{"compound": "2H-AlCuO2", "system": "substitutional arsenic on the aluminum site, 1-in-8 replacement", "method": "r²SCAN+rVV10", "calculated width of the largest electronic gap close to EF [eV]": 1.509, "calculated E_gap (HOMO-LUMO) [eV]": 1.509}